First-principles data

When Fe$_2$OsO$_6$ (P$\bar{3}$1m) is calculated with DFT (r2SCAN), the volume is 10 Å³/atom.
We ran DFT (HSE06) on FeV(BO$_3$)$_2$ (R$\bar{3}$) (start: HSE06) and found that its band gap of the HSE06 run from which G0W0 starts is 2.32 eV.
We ran DFT (r2SCAN) on Tm2PtCu3 (R-3m) (remark: 4f moments left out) and found that its net magnetic moment is 0.0 μB/atom.
When RbCu(SO$_4$)$_2$ (P321) is calculated with DFT (r2SCAN), the calculated least direct gap is 0.81 eV.
When Co$_4$InO$_8$ (F$\bar{4}$3m) is calculated with r2SCAN+U (remark: the magnetic order is undecided), the net magnetic moment is 0.1 μB/atom.
We ran DFT (r2SCAN) on CrFe$_2$Ge$_3$ (Cmmm) and found that its volume is 15 Å³/atom.
When CdZnS$_2$ (I$\bar{4}$2d) is calculated with r2SCAN+rVV10, the formation energy is -0.9 eV/atom.
We ran DFT (r2SCAN) on CsFeGeO4 (I-4) and found that its largest atomic moment is 3.72 μB, its magnetisation is 0.00 T and its lead of parallel spins over the best other order is -32 meV per magnetic atom.
We ran r2SCAN+D4 on Lu$_3$TeS$_2$Br$_3$ (P2$_1$/m) and found that its formation energy is -2.1 eV/atom.
We ran DFT (r2SCAN) on CsCu$_3$TiSe$_4$ (P2$_1$/m) and found that its formation energy is -0.9 eV/atom.
We ran r2SCAN+U with independent particles and HSE06's gap on NaMnF$_3$ (Fddd) (gap: HSE06, wavelength: 589, thickness: 500) and found that its electronic permittivity by independent particles is 1.92.
We ran r2SCAN+U on Rb$_2$NiPdF$_6$ (Fm$\bar{3}$m) and found that its volume is 15 Å³/atom.
When RbFeO$_2$ (P4$_1$2$_1$2) is calculated with r2SCAN+U, the net magnetic moment is 0.0 μB/atom.
We ran r2SCAN+rVV10 on CaAuBi (P6$_3$mc) and found that its density is 9.62 g/cm³, its energy above competing phases is 38 meV/atom, its cohesive energy is 3.61 eV/atom and its states at Fermi level is 0.05 per eV per atom.
We ran r2SCAN+rVV10 on K$_3$Au$_3$Bi$_2$ (P$\bar{3}$m1) and found that its bulk modulus is 15 GPa.
We ran DFT (PBE) on Ta$_4$Re$_3$Cu (Im$\bar{3}$m) and found that its density is 17.22 g/cm³, its cohesive energy is 7.70 eV/atom and its states at Fermi level is 0.32 per eV per atom.